{"formula": "In₂GeSiO₇", "sg": "Cm", "case": "[100] axis strained uniaxially by -0.75%", "xc": "PBE+D3(BJ)", "conduction-band effective mass [m₀]": 0.30}
{"formula": "Ti₃ZrO₈", "sg": "Cm", "case": "at 5 GPa", "xc": "PBEsol", "remark": "doubtful", "conduction-band effective mass [m₀]": 2.06}
{"formula": "AlScYN₃", "sg": "P3m1", "xc": "LDA", "remark": "doubtful: the gap is so narrow that the bands may be inverted", "conduction-band effective mass [m₀]": 0.27}
{"formula": "AlB₃N₄", "sg": "Pmm2", "case": "at 4.5 GPa", "xc": "GFN1-xTB (tight binding)", "conduction-band effective mass [m₀]": 1.88}
{"formula": "ZnMg₃O₄", "sg": "Imm2", "case": "[100] axis strained uniaxially by -1%", "xc": "PBE", "conduction-band effective mass [m₀]": 0.31}
{"formula": "Zn₂Ge₂AsP₃", "sg": "C2", "case": "at 4.5 GPa", "xc": "PBEsol", "conduction-band effective mass [m₀]": 0.36}
{"formula": "Mg₂GeO₂S₂", "sg": "Cm", "case": "under biaxial strain of -1.2% in the (001) plane", "xc": "PBEsol", "conduction-band effective mass [m₀]": 0.30}
{"formula": "SrSc2TiO6", "sg": "Imm2", "xc": "PBE", "conduction-band effective mass [m₀]": 3.61}
{"formula": "ZnYbS₂", "sg": "R3̄m", "xc": "PBE", "conduction-band effective mass [m₀]": 0.32}
{"formula": "InGa5N6", "sg": "Cm", "case": "+2% biaxial strain in the (001) plane", "xc": "PBE", "conduction-band effective mass [m₀]": 0.11}
{"formula": "CuAu-ordered AlGaAs₂", "sg": "P4̄m2", "xc": "PBEsol+D3", "conduction-band effective mass [m₀]": 0.06}
{"formula": "β-tin nitride", "xc": "rSCAN", "conduction-band effective mass [m₀]": 0.11}
{"formula": "GaIn₃Sc₄N₈", "sg": "Pm", "xc": "mBJ", "conduction-band effective mass [m₀]": 0.47}
{"formula": "GeSi₂N₄", "sg": "P2₁/m", "case": "under biaxial strain of -1.6% in the (001) plane", "xc": "PBE+D3", "remark": "doubtful", "conduction-band effective mass [m₀]": 0.56}
{"formula": "Mg4CdZnAs4", "sg": "Pm", "case": "-1% biaxial strain in the (100) plane", "xc": "PBEsol", "conduction-band effective mass [m₀]": 0.21}
{"formula": "6H-silicon carbide", "sg": "P6₃mc", "xc": "PBE", "conduction-band effective mass [m₀]": 0.50, "lab value": "electron mass = 0.61 m_e (6H)"}
{"formula": "Mo₂Se₃Te", "sg": "P3m1", "case": "under biaxial strain of -0.8% in the (0001) plane", "xc": "rev-vdW-DF2", "conduction-band effective mass [m₀]": 0.53}
{"formula": "Pb2HfSnO6", "sg": "C2/m", "xc": "LAK", "conduction-band effective mass [m₀]": 0.34}
{"formula": "monoclinic sodium carbonate", "case": "[001] axis strained uniaxially by +2%", "xc": "mBJ", "conduction-band effective mass [m₀]": 3.42}
{"formula": "cubic hafnium oxide", "sg": "Fm3̄m", "xc": "PBEsol", "conduction-band effective mass [m₀]": 0.80}
{"formula": "KLaTiO4", "sg": "P4/nmm", "case": "+1.6% biaxial strain in the (001) plane", "xc": "LDA", "conduction-band effective mass [m₀]": 0.78}
{"formula": "Cd3BeZnSeTe4", "sg": "C222", "xc": "rSCAN", "conduction-band effective mass [m₀]": 0.13}
{"formula": "cesium magnesium bromide", "sg": "P6₃/mmc", "xc": "LDA", "conduction-band effective mass [m₀]": 0.28}
{"formula": "Li₂HOCl", "sg": "Pnma", "case": "under biaxial strain of -1.2% in the (001) plane", "xc": "PBEsol", "conduction-band effective mass [m₀]": 0.57}